Mn3FeGe2 in Ibam, (010) surface / r2SCAN (remark: on (010), O next to Mn, H to Ge) / dissociation barrier of adsorbed H₂O (r2SCAN): 1.03 eV / E_a(H₂O(g) dissociative adsorption, r2SCAN): 0.45 eV / energy of the H₂O dissociation transition state with the r2SCAN functional: 0.45 eV
CrIr₃ in I4/mmm, #139, (112) surface plane / r2SCAN (remark: on (112), nearest to Cr and Ir) / dissociation barrier of adsorbed H₂O (r2SCAN): 0.65 eV / E_ads(dissociated H₂O, adjacent fragments, r2SCAN): -0.78 eV / energy of the H₂O dissociation transition state with the r2SCAN functional: -0.17 eV
Pd₁₉Tl₅ in P4/mmm, #123, (116) surface plane / r2SCAN (remark: on (116), next to Pd) / dissociation barrier of adsorbed H₂O (r2SCAN): 1.11 eV / E_a(H₂O(g) dissociative adsorption, r2SCAN): 0.70 eV / E_ads(dissociated H₂O, adjacent fragments, r2SCAN): -0.03 eV / energy of the H₂O dissociation transition state with the r2SCAN functional: 0.7 eV
Co₄GeB in Pnma, #62, (001) surface plane / r2SCAN (remark: on (001), next to Co) / dissociation barrier of adsorbed H₂O (r2SCAN): 0.80 eV / E_a(H₂O(g) dissociative adsorption, r2SCAN): 0.19 eV / E_ads(dissociated H₂O, adjacent fragments, r2SCAN): -1.43 eV / energy of the H₂O dissociation transition state with the r2SCAN functional: 0.19 eV